Simulation summary

crystal, symmetry, case, lab value, theory, remark, result
tetragonal Ba4NiO5, "P4/nmm, No. 129", -, -, "HSE06, on the structure from r2SCAN, of the electrons alone, at long wavelengths", -, index of refraction 1.966; n_max − n_min 0.002
cubic DyLu3Hg4, "Im-3m, No. 229", -, -, r²SCAN, -, ρ_calc 12.80 g/cc; energy above the convex hull of competing phases 1 meV/atom; N(EF) 0.61 per eV per atom
orthorhombic NaCuAl2Te4, "Pmn21, No. 31", -, -, DD-RSH-CAM with spin-orbit coupling, -, theoretical DD-RSH-CAM minimum direct gap minus fundamental gap 0.00 eV
orthorhombic FeNi2, "Pnma, No. 62", -, -, "phonons alone in PBEsol, with the spins held in order, at 300 K", -, intrinsic (phonon-limited) resistivity ρ at 300 K 2.35 micro-ohm cm; phonon-limited electron mean free path at 300 K 65.2 nm
2H-silicon carbide, "P63mc, No. 186", temperature: 300, "SiC (α, P63mc): thermal conductivity 490 W/(m K) (300 K)", Boltzmann equation in r2SCAN, -, "average κL (r2SCAN, 300 K) 471.5 W m-1 K-1; smallest principal value of the lattice thermal conductivity tensor at 300 K from the Boltzmann transport equation with r²SCAN 425.43 W m-1 K-1; ratio of κL in the most conductive direction to that in the least conductive at 300 K (Boltzmann transport, r²SCAN) 1.16; average frequency-normalised phonon linewidth at 300 K (Boltzmann transport, r2SCAN) 0.13 %; proportion of κL due to wave-like phonon tunnelling at 300 K (Boltzmann equation, r2SCAN) 0.02 %"
monoclinic AgGe2Br5, "C2/m, No. 12", -, -, DD-RSH-CAM with spin-orbit coupling, -, theoretical DD-RSH-CAM minimum direct gap minus fundamental gap 0.16 eV
monoclinic ZnVO3, "Cc, No. 9", -, -, r²SCAN, -, K0 163 GPa
Pb3Cu2O4, P4/mnc, temperature: 300, -, r2SCAN+U, -, "r2SCAN+U Boltzmann-transport lattice thermal conductivity κl along the highest-κ direction at 300 K 2.34 W m-1 K-1; κl,avg (300 K, isotopically pure, BTE, r²SCAN+U) 1.73 W m-1 K-1; four-phonon scattering fraction for heat-carrying modes at 300 K from the Boltzmann transport equation with r2SCAN+U 13.2 %; r2SCAN+U BTE phonon MFP at 50% thermal conductivity accumulation at 300 K 33.5 nm; lattice thermal conductivity along the a axis at 300 K from the Boltzmann transport equation with r2SCAN+U 1.42 W m-1 K-1; κ_lat,b (300 K, BTE, r²SCAN+U) 1.42 W m-1 K-1"
orthorhombic ScAlCTe, "Pna21, No. 33", -, -, TASK, -, "excess of the minimum direct energy gap over Eg (DFT, TASK functional) 0.00 eV"
IrPTe, P213, -, -, r²SCAN, -, G 114 GPa; modulus of elasticity in tension 278 GPa
1T-MoS2, P-3m1, (10-13) surface, -, r2SCAN+rVV10, perhaps lowered by a distortion, surface energy per unit area 0.3 J m-2
ZnInGaGeAs4, I-4, (121) surface, -, r²SCAN, -, surface energy per unit area 0.7 J m-2
Sc2Ti3O9, C2/c, -, -, r²SCAN, -, magnetization M 0.0 μ_B/atom
monoclinic Te2S, "C2, No. 5", "temperature: 600, bands: hse06, carriers: holes, doping: 19", -, r2SCAN's bands fitted to HSE06's (with spin-orbit coupling), -, "band-gap energy of the bands employed, from HSE06 with spin-orbit coupling (SOC) 1.20 eV"
η-AuSn4, "Ccce, No. 68", -, -, r²SCAN, -, magnetization M 0.0 μ_B/atom
cubic La4NiGa6Al6, "Im-3m, No. 229", -, -, "a learned potential, Reuss's bound at 300 K, on a structure that the potential relaxed and DFT didn't", -, Reuss bulk modulus at 300 K from a machine-learning interatomic potential 72.5 GPa
hexagonal YBi (yttrium bismuthide), "P-6m2, No. 187", species: O2, -, r²SCAN, -, negative of the reaction energy for O2 uptake 10.23 eV per molecule; first-step O2 uptake by mass 5.4 %
orthorhombic NdCrB4, "Pbam, No. 55", (101) surface plane, -, r²SCAN, -, surface energy per unit area 2.5 J m-2
monoclinic NaSrCaGeN3, "C2/m, No. 12", "gap: G0W0, wavelength: 193, period: 100, width: 30, height: 150", -, "r2SCAN with the gap of G0W0@r2SCAN, with independent particles", -, film refractive index at 193 nm 2.32; k_film(193 nm) 1.20
tetragonal Hf2Pt2InAs, "I-42d, No. 122", -, -, "r2SCAN with the gap of HSE06, with independent particles", -, k_film(365 nm) 2.62; film refractive index at 365 nm 3.71
orthorhombic BaFe2O4 (barium monoferrite), "Cmc21, No. 36", -, -, r2SCAN+U, -, magnetization M 0.0 μ_B/atom
orthorhombic Zr2MnNi3Sb3, "Imm2, No. 44", -, -, r²SCAN, -, K0 124 GPa
trigonal Ca2YP2, "P-3m1, No. 164", -, -, r²SCAN, -, difference in reflectivity between polarization directions at a wavelength of 555 nm 9 points
hexagonal Zr10Al9C16, "P63/mmc, No. 194", -, -, GGA-PBEsol, -, K0 207 GPa
tetragonal CdSnP2 (cadmium tin phosphide), "P-4m2, No. 115", temperature: 300, "CdSnP2 (chalcopyrite, I-42d): thermal conductivity 14 W/(m K) (300 K)", "Boltzmann equation in PET-MAD, on a structure that the potential relaxed and DFT didn't", -, "relative coherence contribution to the lattice thermal conductivity at 300 K (BTE, machine-learned potential) 0.12 %; MLIP-BTE ratio of four-phonon to total scattering for heat-conducting modes at T = 300 K 18.8 %; phonon mean free path at 50% cumulative lattice thermal conductivity at 300 K (BTE, machine-learning potential) 210.9 nm; phonon thermal conductivity along a at 300 K from the BTE with MLIP force constants 21.46 W m-1 K-1; MLIP-BTE κl ∥ b at 300 K 21.46 W m-1 K-1; lattice thermal conductivity κL in the c direction at 300 K from the phonon BTE with a machine learning interatomic potential 20.04 W m-1 K-1"
tetragonal AgGa3As2Se2, "P-4m2, No. 115", "temperature: 300, grain: 50", -, "Boltzmann equation in PET-MAD, on a structure that the potential relaxed and DFT didn't", -, "direction-averaged lattice thermal conductivity at 300 K from the phonon BTE with a machine-learning interatomic potential 2.94 W m-1 K-1; Tr(κL)/3 of the isotope-pure crystal at 300 K from the phonon Boltzmann equation with an ML interatomic potential 2.97 W m-1 K-1; mean relative phonon linewidth at 300 K (BTE, machine-learning potential) 2.19 %; relative coherence contribution to the lattice thermal conductivity at 300 K (BTE, machine-learned potential) 3.72 %; MLIP-BTE ratio of four-phonon to total scattering for heat-conducting modes at T = 300 K 16.9 %; phonon mean free path at 50% cumulative lattice thermal conductivity at 300 K (BTE, machine-learning potential) 18.8 nm"
Mg3AlB6O, R3m, spin-orbit: if heavy, -, r²SCAN, -, "lowest principal value of ρe-ph at 300 K from r2SCAN with any correction for spin-orbit interaction 6.84 micro-ohm cm; r2SCAN electrical resistivity anisotropy ratio (max/min, including any SOC correction) 8.86; Ziman resistivity ρe-ph at T = 77 K (r²SCAN plus SOC correction, if any) 0.20 micro-ohm cm; relative temperature coefficient of the electron-phonon resistivity, d(ln ρ)/dT, at 300 K 0.624 % per K; electron transport relaxation time τtr at 300 K (Drude model, r2SCAN, incl. any SOC correction) 25.0 fs; bare plasma frequency from the r2SCAN functional, after any correction for spin-orbit effects 4.49 eV"
orthorhombic Os2Si3 (osmium sesquisilicide), "Pbcn, No. 60", -, -, r²SCAN, -, G 137 GPa; modulus of elasticity in tension 345 GPa
rhombohedral Cs6MgTl6Sn6, "R-3, No. 148", -, -, r²SCAN, -, K0 14 GPa
orthorhombic BiGaO3, "Pmc21, No. 26", -, -, DD-r2SCANH with spin-orbit coupling, -, DD-r²SCANH Eg(min. direct) − Eg(fundamental) 0.27 eV
tetragonal CrGeRuO6, "P42nm, No. 102", temperature: 300, -, Boltzmann equation in r2SCAN+U, without scattering by spins, "average κ_lat (r2SCAN+U, 300 K) 26.6 W m-1 K-1; κ_lat along the lowest-conductivity axis (T = 300 K, BTE, r²SCAN+U) 25.78 W m-1 K-1; lattice thermal conductivity anisotropy κ_max/κ_min at 300 K (r2SCAN+U, BTE) 1.09"
cubic Sc3Se4, "Pm-3m, No. 221", -, -, "r2SCAN+rVV10, from the Fermi surface", -, directionally averaged Drude plasma energy 3.52 eV